Relaxed structures from a DFT study of the reaction O-Zr(NMe2)3* + H2O → O-Zr(NMe2)2(OH)* + HNMe2 (co-reactant's ligand exchange; following O-H* + Zr(NMe2)4 → O-Zr(NMe2)3* + HNMe2; the grafted Zr is bonded to two O of the surface) on hydroxylated monoclinic HfO2(-111), with 2.3 terminal OH and 2.3 bridging OH per nm²

They can include metastable forms and reference structures, such as a clean host or a free molecule. Learned potentials proposed many of the starting structures, and made any amorphous part.

A slab (C6H31Hf36N3O79Zr), relaxed in r2SCAN+rVV10 with the first 45 atoms held:
156
Lattice="11.8704 0 0 -4.9449 11.0328 0 0 0 30" pbc="T T F"
H 5.751 0.775 6.004
H 0.148 4.439 6
H 6.411 8.122 6.001
O 6.536 0.742 6.556
O 0.933 4.409 6.553
O 7.196 8.091 6.554
H 7.313 2.317 6.789
H 1.708 5.995 6.787
H -3.897 9.674 6.787
O 7.827 3.063 7.194
O 2.221 6.74 7.193
O -3.384 10.418 7.194
O 10.59 0.437 7.717
O 4.985 4.115 7.717
O -0.62 7.793 7.717
O 4.18 0.523 7.891
O -1.425 4.201 7.891
O 4.84 7.878 7.891
O 1.743 1.992 8.309
Hf 9.5 2.307 8.263
O 8.008 5.67 8.308
Hf 3.895 5.984 8.263
O 2.403 9.348 8.307
Hf -1.71 9.662 8.263
Hf 6.26 0.164 8.485
O 8.253 0.694 8.528
Hf 3.756 2.563 8.468
Hf 0.655 3.841 8.484
O 2.648 4.372 8.528
Hf -1.849 6.241 8.467
Hf 6.92 7.519 8.484
O -2.957 8.05 8.527
Hf 4.416 9.918 8.467
Hf 0.508 0.409 8.787
Hf 6.774 4.087 8.787
Hf 1.168 7.764 8.787
O 5.817 2.116 9.188
O 0.213 5.793 9.187
O 6.478 9.47 9.187
O -0.556 2.245 9.378
O 5.71 5.923 9.378
O 0.104 9.6 9.378
O 8.502 3.201 9.728
O 2.897 6.879 9.728
O -2.708 10.556 9.728
O 3.702 2.759 10.429
O -1.908 6.459 10.438
O 4.362 10.124 10.436
O 6.616 0.145 10.797
O 1.006 3.828 10.781
O 7.284 7.51 10.81
O 0.208 0.293 10.943
O 6.476 3.978 10.939
O 0.863 7.664 10.948
Hf 5.501 1.971 11.288
Hf -0.13 5.668 11.316
Hf 6.144 9.339 11.312
Hf -0.269 2.278 11.527
Hf 6.001 5.966 11.534
O 4.225 0.415 11.613
O -1.391 4.085 11.587
O 4.88 7.769 11.605
Hf 0.39 9.642 11.599
O 9.628 1.676 11.679
Hf 8.511 3.486 11.745
O 4.019 5.365 11.66
Hf 2.897 7.177 11.743
O -1.583 9.032 11.698
Hf -2.682 10.846 11.747
Hf 8.378 0.107 12.001
Hf 2.757 3.81 11.953
Hf -2.815 7.45 12.022
O 1.78 1.791 12.332
O 8.038 5.469 12.36
O 2.425 9.158 12.36
O 7.23 1.939 12.515
O 1.622 5.633 12.499
O -3.96 9.307 12.533
O 4.563 3.014 12.828
O -1.071 6.631 12.889
O 5.198 10.328 12.869
O -0.259 2.589 13.547
O 5.981 6.22 13.566
O 0.352 9.902 13.636
O 8.796 3.494 13.888
O 3.194 7.181 13.89
O 2.427 3.694 14.035
O -2.36 10.897 13.956
O 3.098 11.023 14.111
O -3.172 7.34 14.152
Hf 1.48 1.707 14.448
Hf 7.728 5.348 14.479
Hf 2.095 9.033 14.484
Hf -3.649 9.321 14.718
O 5.601 1.432 14.813
Hf 7.598 1.933 14.799
Hf 4.504 3.264 14.774
O -0.001 5.053 14.824
Hf 1.982 5.603 14.782
O 6.257 8.749 14.769
O 0.245 0.124 14.854
Hf 5.118 10.558 14.893
Hf -1.273 3.448 15.017
O 6.518 3.788 15.009
Hf -1.112 6.828 14.966
Hf 4.979 7.155 15.013
O 0.91 7.437 15.005
Hf -0.612 10.935 15.202
O 9.674 1.593 15.421
O 4.062 5.266 15.412
O 3.256 1.777 15.506
O 9.481 5.246 15.533
O -1.563 8.936 15.477
O 3.893 8.962 15.551
O 0.406 2.657 16.103
O 6.669 6.388 16.111
O 1.172 10.082 16.081
H 0.936 3.406 16.484
H 7.168 7.134 16.488
H 1.702 10.822 16.479
O 7.372 1.345 16.748
O 1.772 4.934 16.722
O -3.86 8.985 16.784
H 6.584 9.935 17.141
O 5.801 10.548 17.111
H 11.125 0.403 17.192
H 8.201 1.277 17.23
H 2.621 4.859 17.168
H 1.728 0.521 17.279
N -1.029 6.949 17.319
H 0.482 8.454 17.352
N -1.211 10.859 17.538
Zr -2.102 8.849 17.611
H 1.052 6.845 17.738
C 2.583 0.665 17.943
H 2.835 1.728 17.899
H -0.727 4.949 17.947
H -2.425 5.473 17.894
C 0.208 7.527 17.873
C -1.411 5.79 18.132
H 5.268 1.139 18.221
H 0.694 10.461 18.395
C 4.836 0.16 18.458
H 2.268 0.422 18.968
H 0.104 7.721 18.953
H 7.408 7.968 19.148
H -1.359 6.033 19.2
H 4.471 0.193 19.492
N -2.513 8.613 19.638
C 8.053 8.096 20.022
H 8.138 7.119 20.521
H -0.691 9.166 20.535
H 7.539 8.775 20.718
C -1.677 8.782 20.806
H -1.53 7.833 21.345
H -2.123 9.49 21.521

A slab (C6H31Hf36N3O79Zr), relaxed in r2SCAN+rVV10 with the first 45 atoms held:
156
Lattice="11.8704 0 0 -4.9449 11.0328 0 0 0 30" pbc="T T F"
H 5.751 0.775 6.004
H 0.148 4.439 6
H 6.411 8.122 6.001
O 6.536 0.742 6.556
O 0.933 4.409 6.553
O 7.196 8.091 6.554
H 7.313 2.317 6.789
H 1.708 5.995 6.787
H -3.897 9.674 6.787
O 7.827 3.063 7.194
O 2.221 6.74 7.193
O -3.384 10.418 7.194
O 10.59 0.437 7.717
O 4.985 4.115 7.717
O -0.62 7.793 7.717
O 4.18 0.523 7.891
O -1.425 4.201 7.891
O 4.84 7.878 7.891
O 1.743 1.992 8.309
Hf 9.5 2.307 8.263
O 8.008 5.67 8.308
Hf 3.895 5.984 8.263
O 2.403 9.348 8.307
Hf -1.71 9.662 8.263
Hf 6.26 0.164 8.485
O 8.253 0.694 8.528
Hf 3.756 2.563 8.468
Hf 0.655 3.841 8.484
O 2.648 4.372 8.528
Hf -1.849 6.241 8.467
Hf 6.92 7.519 8.484
O -2.957 8.05 8.527
Hf 4.416 9.918 8.467
Hf 0.508 0.409 8.787
Hf 6.774 4.087 8.787
Hf 1.168 7.764 8.787
O 5.817 2.116 9.188
O 0.213 5.793 9.187
O 6.478 9.47 9.187
O -0.556 2.245 9.378
O 5.71 5.923 9.378
O 0.104 9.6 9.378
O 8.502 3.201 9.728
O 2.897 6.879 9.728
O -2.708 10.556 9.728
O 3.701 2.756 10.429
O -1.908 6.458 10.438
O 4.361 10.121 10.438
O 6.616 0.145 10.797
O 1.006 3.827 10.783
O 7.283 7.512 10.81
O 0.208 0.293 10.943
O 6.475 3.976 10.938
O 0.863 7.664 10.947
Hf 5.502 1.97 11.288
Hf -0.13 5.667 11.316
Hf 6.143 9.339 11.314
Hf -0.269 2.276 11.529
Hf 6.001 5.963 11.531
O 4.225 0.416 11.618
O -1.389 4.085 11.591
O 4.881 7.768 11.613
Hf 0.389 9.642 11.6
O 9.627 1.675 11.675
Hf 8.512 3.485 11.745
O 4.017 5.364 11.658
Hf 2.897 7.178 11.741
O -1.584 9.034 11.698
Hf -2.683 10.848 11.747
Hf 8.378 0.106 12.005
Hf 2.757 3.808 11.955
Hf -2.815 7.449 12.019
O 1.778 1.79 12.338
O 8.04 5.469 12.355
O 2.422 9.158 12.36
O 7.23 1.936 12.517
O 1.623 5.635 12.498
O -3.96 9.309 12.532
O 4.564 3.014 12.828
O -1.07 6.636 12.886
O 5.203 10.339 12.873
O -0.267 2.572 13.55
O 5.978 6.195 13.561
O 0.349 9.9 13.638
O 8.793 3.499 13.887
O 3.191 7.188 13.889
O 2.424 3.693 14.036
O -2.375 10.895 13.961
O -3.174 7.333 14.147
O 3.096 11.014 14.114
Hf 1.471 1.706 14.462
Hf 7.73 5.341 14.477
Hf 2.093 9.036 14.487
O 6.25 8.735 14.728
Hf -3.656 9.313 14.714
O 5.599 1.427 14.818
Hf 7.598 1.931 14.795
Hf 4.504 3.262 14.774
O -0.003 5.057 14.809
Hf 1.979 5.607 14.777
O 0.24 0.113 14.914
Hf 5.132 10.572 14.9
Hf -1.27 3.445 15.024
O 6.518 3.783 15.015
Hf -1.114 6.826 14.963
Hf 4.98 7.148 14.994
O 0.907 7.44 15.005
Hf -0.621 10.933 15.203
O 9.668 1.592 15.398
O 4.06 5.265 15.407
O 3.255 1.777 15.505
O 9.482 5.244 15.536
O -1.571 8.934 15.475
O 3.886 8.956 15.58
O 0.423 2.69 16.084
O 6.663 6.391 16.107
O 1.166 10.085 16.087
H 0.948 3.441 16.469
H 7.173 7.139 16.469
H 1.697 10.826 16.479
O 7.389 1.339 16.749
O 1.769 4.961 16.723
O -3.874 8.933 16.774
H 6.583 9.798 17.127
O 5.706 10.278 17.129
H 8.23 1.304 17.216
H 2.62 4.876 17.164
H 1.671 0.464 17.281
N -1.026 6.951 17.32
H 0.471 8.469 17.355
H 5.057 9.634 17.441
N -1.24 10.855 17.534
Zr -2.112 8.841 17.607
H 1.054 6.864 17.741
C 2.533 0.639 17.929
H 2.76 1.707 17.864
H -0.714 4.952 17.947
H -2.414 5.468 17.897
C 0.204 7.54 17.876
C -1.401 5.789 18.132
H 5.223 1.173 18.182
C 4.804 0.194 18.442
H 0.672 10.504 18.394
H 2.234 0.41 18.961
H 0.096 7.732 18.956
H 7.431 7.823 19.128
H -1.348 6.033 19.201
H 4.441 0.247 19.475
N -2.539 8.588 19.629
C 8.054 8.007 20.008
H 8.185 7.046 20.528
H -0.751 9.237 20.525
H 7.493 8.671 20.683
C -1.72 8.815 20.798
H -1.534 7.883 21.355
H -2.201 9.515 21.499

A slab (C6H31Hf36N3O79Zr), relaxed in r2SCAN+rVV10 with the first 45 atoms held:
156
Lattice="11.8704 0 0 -4.9449 11.0328 0 0 0 30" pbc="T T F"
H 5.751 0.775 6.004
H 0.148 4.439 6
H 6.411 8.122 6.001
O 6.536 0.742 6.556
O 0.933 4.409 6.553
O 7.196 8.091 6.554
H 7.313 2.317 6.789
H 1.708 5.995 6.787
H -3.897 9.674 6.787
O 7.827 3.063 7.194
O 2.221 6.74 7.193
O -3.384 10.418 7.194
O 10.59 0.437 7.717
O 4.985 4.115 7.717
O -0.62 7.793 7.717
O 4.18 0.523 7.891
O -1.425 4.201 7.891
O 4.84 7.878 7.891
O 1.743 1.992 8.309
Hf 9.5 2.307 8.263
O 8.008 5.67 8.308
Hf 3.895 5.984 8.263
O 2.403 9.348 8.307
Hf -1.71 9.662 8.263
Hf 6.26 0.164 8.485
O 8.253 0.694 8.528
Hf 3.756 2.563 8.468
Hf 0.655 3.841 8.484
O 2.648 4.372 8.528
Hf -1.849 6.241 8.467
Hf 6.92 7.519 8.484
O -2.957 8.05 8.527
Hf 4.416 9.918 8.467
Hf 0.508 0.409 8.787
Hf 6.774 4.087 8.787
Hf 1.168 7.764 8.787
O 5.817 2.116 9.188
O 0.213 5.793 9.187
O 6.478 9.47 9.187
O -0.556 2.245 9.378
O 5.71 5.923 9.378
O 0.104 9.6 9.378
O 8.502 3.201 9.728
O 2.897 6.879 9.728
O -2.708 10.556 9.728
O 3.702 2.757 10.428
O -1.908 6.462 10.438
O 4.362 10.129 10.438
O 6.618 0.144 10.798
O 1.006 3.826 10.78
O 7.285 7.512 10.81
O 0.207 0.292 10.944
O 6.476 3.979 10.939
O 0.864 7.665 10.948
Hf 5.505 1.969 11.287
Hf -0.131 5.667 11.316
Hf 6.142 9.341 11.313
Hf -0.269 2.278 11.528
Hf 6.002 5.966 11.534
O 4.226 0.414 11.612
O -1.392 4.085 11.582
O 4.879 7.768 11.6
Hf 0.391 9.643 11.6
O 9.628 1.676 11.684
Hf 8.51 3.486 11.746
O 4.02 5.362 11.66
Hf 2.898 7.175 11.741
O -1.582 9.033 11.7
Hf -2.682 10.846 11.746
Hf 2.756 3.808 11.949
Hf 8.377 0.109 12.01
Hf -2.815 7.45 12.021
O 1.781 1.789 12.331
O 8.04 5.472 12.358
O 2.426 9.156 12.359
O 7.229 1.939 12.518
O 1.621 5.633 12.496
O -3.96 9.308 12.535
O 4.562 3.006 12.824
O -1.069 6.632 12.889
O 5.192 10.323 12.873
O -0.249 2.604 13.544
O 5.984 6.224 13.564
O 0.358 9.909 13.641
O 8.798 3.505 13.891
O 3.196 7.176 13.885
O 2.429 3.696 14.031
O -2.355 10.897 13.956
O 3.085 11.018 14.127
O -3.165 7.343 14.152
Hf 1.477 1.708 14.448
Hf 7.731 5.35 14.479
Hf 2.104 9.025 14.477
Hf -3.648 9.321 14.72
O 5.607 1.437 14.85
Hf 7.622 1.941 14.813
Hf 4.505 3.268 14.765
O 0.001 5.054 14.821
Hf 1.983 5.602 14.779
O 6.263 8.744 14.772
O 0.25 0.12 14.856
Hf 5.12 10.558 14.901
Hf -1.27 3.446 15.022
O 6.515 3.794 14.995
Hf -1.109 6.826 14.965
Hf 4.982 7.155 15.014
O 0.912 7.437 15.003
Hf -0.612 10.94 15.196
O 9.696 1.571 15.359
O 4.063 5.264 15.411
O 3.255 1.782 15.501
O 9.485 5.249 15.534
O -1.553 8.94 15.486
O 3.891 8.949 15.547
O 0.411 2.662 16.1
O 6.67 6.386 16.114
O 1.186 10.079 16.095
H 0.94 3.413 16.48
H 7.168 7.132 16.49
H 1.758 10.764 16.493
O 1.774 4.936 16.721
O 7.507 1.566 16.8
O -3.852 8.974 16.789
H 6.594 9.935 17.14
O 5.767 10.485 17.112
H 1.701 0.486 17.239
H 2.626 4.864 17.162
H 10.982 0.359 17.312
H 6.7 1.806 17.262
N -1.023 6.945 17.322
H 0.465 8.474 17.383
N -1.223 10.875 17.53
Zr -2.095 8.841 17.61
H 1.069 6.864 17.697
C 2.54 0.646 17.919
H 2.765 1.716 17.886
H -0.715 4.945 17.946
H -2.414 5.46 17.887
C 0.215 7.523 17.875
C -1.403 5.782 18.13
H 0.72 10.609 18.349
H 5.076 1.253 18.353
C 4.783 0.199 18.478
H 2.215 0.389 18.937
H 0.127 7.674 18.962
H -1.356 6.023 19.199
H 7.423 8.129 19.182
H 4.432 0.102 19.513
N -2.452 8.642 19.653
C 8.083 8.217 20.049
H -0.595 9.075 20.544
H 8.105 7.239 20.552
H 7.622 8.933 20.746
C -1.602 8.754 20.817
H -1.514 7.795 21.352
H -2 9.485 21.537

A slab (C6H31Hf36N3O79Zr), relaxed in r2SCAN+rVV10 with the first 45 atoms held:
156
Lattice="11.8704 0 0 -4.9449 11.0328 0 0 0 30" pbc="T T F"
H 5.751 0.775 6.004
H 0.148 4.439 6
H 6.411 8.122 6.001
O 6.536 0.742 6.556
O 0.933 4.409 6.553
O 7.196 8.091 6.554
H 7.313 2.317 6.789
H 1.708 5.995 6.787
H -3.897 9.674 6.787
O 7.827 3.063 7.194
O 2.221 6.74 7.193
O -3.384 10.418 7.194
O 10.59 0.437 7.717
O 4.985 4.115 7.717
O -0.62 7.793 7.717
O 4.18 0.523 7.891
O -1.425 4.201 7.891
O 4.84 7.878 7.891
O 1.743 1.992 8.309
Hf 9.5 2.307 8.263
O 8.008 5.67 8.308
Hf 3.895 5.984 8.263
O 2.403 9.348 8.307
Hf -1.71 9.662 8.263
Hf 6.26 0.164 8.485
O 8.253 0.694 8.528
Hf 3.756 2.563 8.468
Hf 0.655 3.841 8.484
O 2.648 4.372 8.528
Hf -1.849 6.241 8.467
Hf 6.92 7.519 8.484
O -2.957 8.05 8.527
Hf 4.416 9.918 8.467
Hf 0.508 0.409 8.787
Hf 6.774 4.087 8.787
Hf 1.168 7.764 8.787
O 5.817 2.116 9.188
O 0.213 5.793 9.187
O 6.478 9.47 9.187
O -0.556 2.245 9.378
O 5.71 5.923 9.378
O 0.104 9.6 9.378
O 8.502 3.201 9.728
O 2.897 6.879 9.728
O -2.708 10.556 9.728
O 3.695 2.764 10.432
O -1.903 6.457 10.439
O 4.365 10.124 10.432
O 6.604 0.148 10.795
O 1.015 3.825 10.797
O 7.288 7.512 10.797
O 0.207 0.291 10.942
O 6.472 3.982 10.939
O 0.866 7.661 10.951
Hf 5.478 1.984 11.306
Hf -0.122 5.666 11.319
Hf 6.159 9.329 11.292
Hf -0.265 2.279 11.531
Hf 6 5.966 11.531
O 4.217 0.409 11.623
O -1.382 4.083 11.588
O 4.878 7.776 11.585
Hf 0.386 9.643 11.601
O 9.625 1.675 11.662
Hf 8.516 3.491 11.736
O 4.025 5.366 11.682
Hf 2.901 7.179 11.74
O -1.584 9.033 11.697
Hf -2.69 10.841 11.756
Hf 8.359 0.117 11.968
Hf 2.774 3.796 11.988
Hf -2.812 7.455 12.018
O 8.044 5.474 12.343
O 2.429 9.163 12.349
O 1.77 1.781 12.354
O 7.232 1.946 12.501
O 1.635 5.635 12.516
O -3.973 9.301 12.535
O 5.204 10.348 12.848
O 4.541 2.981 12.855
O -1.064 6.634 12.886
O 6.008 6.291 13.55
O -0.291 2.534 13.563
O 0.363 9.901 13.641
O 8.834 3.491 13.869
O 3.203 7.222 13.894
O -2.4 10.863 13.97
O 8.031 0.002 14.08
O 2.419 3.68 14.072
O -3.158 7.342 14.142
Hf 7.742 5.359 14.446
Hf 1.459 1.683 14.475
Hf 2.104 9.046 14.475
Hf 7.596 1.956 14.736
O 5.605 1.42 14.839
O 6.517 3.808 14.804
O -0.001 5.045 14.809
Hf 1.986 5.611 14.777
O 6.253 8.762 14.763
Hf -3.651 9.293 14.769
Hf 5.135 10.573 14.805
Hf 4.477 3.255 14.867
O 0.223 0.101 15.001
Hf -1.266 3.44 15.037
Hf -1.104 6.825 14.964
Hf 4.984 7.172 15.001
O 0.923 7.441 15
Hf -0.627 10.926 15.213
O 9.628 1.564 15.436
O 4.061 5.304 15.387
O 3.228 1.72 15.497
O 9.479 5.24 15.533
O -1.521 8.922 15.48
O 3.917 9.029 15.565
O 0.416 2.681 16.097
O 6.647 6.342 16.113
O 1.19 10.088 16.096
H 0.95 3.436 16.467
H 7.164 7.072 16.511
H 1.694 10.8 16.527
O 1.784 4.919 16.711
O 7.278 1.751 16.793
O -3.802 8.775 16.764
H 5.978 2.717 17.118
O 5.161 3.306 17.082
H 5.509 4.209 17.14
H 2.623 4.802 17.167
H 1.69 0.432 17.272
H 8.084 1.765 17.318
N -0.971 6.905 17.313
H 0.511 8.434 17.362
N -1.224 10.82 17.526
Zr -2.083 8.778 17.621
H 1.118 6.825 17.696
C 2.547 0.598 17.929
H 2.778 1.666 17.89
H -0.64 4.902 17.919
H -2.346 5.408 17.879
C 0.265 7.489 17.862
C -1.334 5.732 18.115
H 5.147 1.094 18.414
H 0.674 10.422 18.397
C 4.776 0.069 18.513
H 0.176 7.651 18.947
H 2.241 0.342 18.953
H -1.281 5.964 19.186
H 7.384 8.276 19.209
H -0.562 10.995 19.532
N -2.45 8.586 19.666
C 8.052 8.301 20.073
H 7.978 7.332 20.589
H -0.563 8.876 20.556
C -1.594 8.642 20.829
H 7.672 9.067 20.766
H -1.586 7.687 21.378
H -1.93 9.414 21.54

A slab (C4H24Hf36N2O79Zr), relaxed in r2SCAN+rVV10 with the first 45 atoms held:
146
Lattice="11.8704 0 0 -4.9449 11.0328 0 0 0 30" pbc="T T F"
H 5.751 0.775 6.004
H 0.148 4.439 6
H 6.411 8.122 6.001
O 6.536 0.742 6.556
O 0.933 4.409 6.553
O 7.196 8.091 6.554
H 7.313 2.317 6.789
H 1.708 5.995 6.787
H -3.897 9.674 6.787
O 7.827 3.063 7.194
O 2.221 6.74 7.193
O -3.384 10.418 7.194
O 10.59 0.437 7.717
O 4.985 4.115 7.717
O -0.62 7.793 7.717
O 4.18 0.523 7.891
O -1.425 4.201 7.891
O 4.84 7.878 7.891
O 1.743 1.992 8.309
Hf 9.5 2.307 8.263
O 8.008 5.67 8.308
Hf 3.895 5.984 8.263
O 2.403 9.348 8.307
Hf -1.71 9.662 8.263
Hf 6.26 0.164 8.485
O 8.253 0.694 8.528
Hf 3.756 2.563 8.468
Hf 0.655 3.841 8.484
O 2.648 4.372 8.528
Hf -1.849 6.241 8.467
Hf 6.92 7.519 8.484
O -2.957 8.05 8.527
Hf 4.416 9.918 8.467
Hf 0.508 0.409 8.787
Hf 6.774 4.087 8.787
Hf 1.168 7.764 8.787
O 5.817 2.116 9.188
O 0.213 5.793 9.187
O 6.478 9.47 9.187
O -0.556 2.245 9.378
O 5.71 5.923 9.378
O 0.104 9.6 9.378
O 8.502 3.201 9.728
O 2.897 6.879 9.728
O -2.708 10.556 9.728
O 3.694 2.756 10.43
O -1.91 6.451 10.441
O 4.365 10.118 10.433
O 6.607 0.145 10.786
O 1.003 3.825 10.788
O 7.287 7.509 10.807
O 0.209 0.291 10.941
O 6.472 3.98 10.935
O 0.863 7.66 10.946
Hf 5.492 1.975 11.289
Hf -0.131 5.667 11.32
Hf 6.158 9.329 11.295
Hf -0.268 2.275 11.536
Hf 6.001 5.962 11.538
O 4.223 0.414 11.627
O -1.385 4.081 11.61
O 4.886 7.772 11.609
Hf 0.388 9.634 11.588
O 9.625 1.675 11.665
Hf 8.511 3.486 11.747
O 4.019 5.365 11.663
Hf 2.902 7.178 11.743
O -1.587 9.034 11.696
Hf -2.688 10.848 11.752
Hf 8.358 0.117 11.974
Hf 2.754 3.806 11.962
Hf -2.813 7.449 12.029
O 2.433 9.158 12.347
O 1.772 1.788 12.351
O 8.035 5.464 12.363
O 7.226 1.943 12.496
O 1.629 5.638 12.502
O -3.964 9.309 12.539
O 4.556 3.02 12.827
O 5.212 10.358 12.843
O -1.066 6.639 12.887
O -0.281 2.53 13.568
O 5.979 6.216 13.57
O 0.368 9.885 13.618
O 8.793 3.479 13.896
O 3.205 7.201 13.902
O 2.418 3.683 14.042
O -2.391 10.898 13.968
O -3.175 7.326 14.145
O 3.093 11.026 14.075
Hf 1.469 1.698 14.493
Hf 7.728 5.34 14.487
Hf 2.108 9.038 14.488
O 6.253 8.75 14.736
O 5.588 1.426 14.763
Hf 7.587 1.924 14.8
Hf 4.494 3.262 14.779
O -0.004 5.04 14.8
Hf 1.98 5.606 14.779
Hf -3.652 9.298 14.754
Hf 5.139 10.567 14.802
O 0.233 0.098 14.993
Hf -1.273 3.433 15.035
O 6.509 3.781 15.004
Hf -1.109 6.822 14.97
Hf 4.99 7.154 15.019
O 0.919 7.432 15.001
Hf -0.605 10.919 15.146
O 9.662 1.557 15.426
O 4.057 5.266 15.405
O -1.524 8.913 15.429
O 3.249 1.787 15.55
O 9.484 5.234 15.541
O 3.927 9.015 15.562
O 0.417 2.689 16.102
O 6.671 6.386 16.105
O 1.171 10.075 16.067
H 0.943 3.447 16.478
H 7.184 7.124 16.493
H 1.66 10.811 16.514
O 7.319 1.373 16.747
O 1.762 4.946 16.717
O -3.802 8.777 16.761
H 2.603 4.863 17.174
O -1.251 10.79 17.222
H 8.13 1.338 17.262
N -1.018 6.966 17.334
H 0.491 8.48 17.412
H 3.363 0.591 17.568
Zr -2.078 8.874 17.577
H 1.073 6.856 17.714
H -2.439 5.508 17.894
C 0.229 7.527 17.895
H -0.749 4.973 18.006
C -1.43 5.823 18.156
H 0.137 7.676 18.981
H -1.404 6.082 19.222
H 7.58 8.158 19.51
N -2.353 8.968 19.625
H -0.504 9.844 20.1
C -3.576 8.512 20.259
C -1.403 9.468 20.595
H -4.061 9.319 20.828
H -3.385 7.686 20.959
H -1.827 10.293 21.185
H -1.094 8.687 21.307

A slab (C4H24Hf36N2O79Zr), relaxed in r2SCAN+rVV10 with the first 45 atoms held:
146
Lattice="11.8704 0 0 -4.9449 11.0328 0 0 0 30" pbc="T T F"
H 5.751 0.775 6.004
H 0.148 4.439 6
H 6.411 8.122 6.001
O 6.536 0.742 6.556
O 0.933 4.409 6.553
O 7.196 8.091 6.554
H 7.313 2.317 6.789
H 1.708 5.995 6.787
H -3.897 9.674 6.787
O 7.827 3.063 7.194
O 2.221 6.74 7.193
O -3.384 10.418 7.194
O 10.59 0.437 7.717
O 4.985 4.115 7.717
O -0.62 7.793 7.717
O 4.18 0.523 7.891
O -1.425 4.201 7.891
O 4.84 7.878 7.891
O 1.743 1.992 8.309
Hf 9.5 2.307 8.263
O 8.008 5.67 8.308
Hf 3.895 5.984 8.263
O 2.403 9.348 8.307
Hf -1.71 9.662 8.263
Hf 6.26 0.164 8.485
O 8.253 0.694 8.528
Hf 3.756 2.563 8.468
Hf 0.655 3.841 8.484
O 2.648 4.372 8.528
Hf -1.849 6.241 8.467
Hf 6.92 7.519 8.484
O -2.957 8.05 8.527
Hf 4.416 9.918 8.467
Hf 0.508 0.409 8.787
Hf 6.774 4.087 8.787
Hf 1.168 7.764 8.787
O 5.817 2.116 9.188
O 0.213 5.793 9.187
O 6.478 9.47 9.187
O -0.556 2.245 9.378
O 5.71 5.923 9.378
O 0.104 9.6 9.378
O 8.502 3.201 9.728
O 2.897 6.879 9.728
O -2.708 10.556 9.728
O 3.698 2.765 10.431
O -1.914 6.446 10.433
O 4.367 10.122 10.435
O 6.609 0.148 10.789
O 1.007 3.82 10.787
O 7.285 7.509 10.801
O 0.211 0.293 10.944
O 6.471 3.979 10.937
O 0.864 7.663 10.946
Hf 5.491 1.975 11.29
Hf -0.123 5.662 11.303
Hf 6.159 9.331 11.296
Hf -0.269 2.275 11.538
Hf 5.999 5.96 11.542
O 4.217 0.417 11.612
O -1.383 4.08 11.61
O 4.889 7.771 11.605
Hf 0.386 9.641 11.596
O 9.624 1.674 11.667
Hf 8.509 3.486 11.747
O 4.023 5.363 11.668
Hf 2.904 7.18 11.743
O -1.588 9.035 11.702
Hf -2.688 10.845 11.757
Hf 8.359 0.118 11.977
Hf 2.756 3.806 11.968
Hf -2.827 7.454 12.012
O 2.436 9.16 12.344
O 1.778 1.79 12.355
O 8.032 5.464 12.362
O 7.224 1.944 12.502
O 1.635 5.637 12.489
O -3.969 9.306 12.543
O 4.555 3.012 12.838
O -1.071 6.638 12.846
O 5.217 10.35 12.852
O -0.283 2.515 13.571
O 5.978 6.218 13.579
O 0.38 9.938 13.617
O 8.795 3.48 13.896
O 3.23 7.199 13.898
O -2.396 10.897 13.978
O 8.046 -0.001 14.078
O 2.417 3.693 14.058
O -3.172 7.32 14.129
Hf 1.471 1.694 14.485
Hf 7.735 5.339 14.495
Hf 2.108 9.05 14.474
O 5.597 1.425 14.817
Hf 7.591 1.922 14.808
Hf 4.499 3.26 14.789
O 0.001 5.036 14.751
Hf 1.987 5.626 14.772
O 6.267 8.749 14.788
Hf -3.632 9.287 14.783
Hf 5.148 10.567 14.811
Hf -1.096 6.819 14.88
O 0.913 7.444 14.861
O 0.244 0.096 15.025
Hf -1.277 3.443 15.03
O 6.513 3.781 15.008
Hf 4.995 7.153 15.034
Hf -0.618 10.922 15.197
O 9.674 1.562 15.428
O 4.034 5.263 15.435
O -1.522 8.908 15.374
O 3.255 1.775 15.521
O 9.496 5.237 15.543
O 3.926 9.018 15.559
O 0.424 2.713 16.109
O 6.679 6.375 16.11
O 1.16 10.043 16.082
H 0.916 3.467 16.502
H 7.201 7.092 16.523
H 1.684 10.772 16.499
O 7.36 1.342 16.754
O 1.63 5.239 16.771
O -3.685 8.742 16.79
O -0.79 7.002 17.068
H 1.684 0.395 17.235
H 8.187 1.311 17.242
H 2.43 5.207 17.303
H -0.053 6.445 17.366
N -1.235 10.77 17.475
Zr -1.918 8.675 17.553
C 2.533 0.519 17.91
H 2.766 1.587 17.951
H 5.235 0.983 18.299
H 0.636 10.291 18.364
C -0.161 11.029 18.454
H 2.213 0.201 18.913
H -0.564 10.985 19.472
N -2.095 8.467 19.601
H 7.725 8.88 19.737
H -0.054 8.002 19.819
C -0.96 8.11 20.426
C -3.301 8.632 20.384
H -1.12 7.156 20.948
H 8.315 7.713 20.933
H -3.195 9.435 21.129
H -0.754 8.873 21.191
